DFT results

With vdW-DF-cx, we obtain for the (100) surface of Ti2Co2Cu (P4/mbm) (10.0 Å film) a density of states within about 0.2 eV of the Fermi level of 0.960 states/eV per atom.
Calculations on the (11-20) surface of Au (Fm-3m) (10.3 Å film) with TM yield a density of states within about 0.2 eV of the Fermi level of 0.324 states/eV per atom.
Calculations on NbRh (P4/mmm, tetragonal) with HSE12s+SOC yield a density of states within about 0.2 eV of the Fermi level of 0.696 states/eV per atom and a mean Fermi velocity of 7.083 10⁵ m/s.
Calculations on the (11-20) face of Mo$_2$Ru$_3$W (P-6m2, hexagonal) (thickness t = 4.1 Å) with PBEsol yield a density of states within about 0.2 eV of the Fermi level of 1.313 states/eV per atom.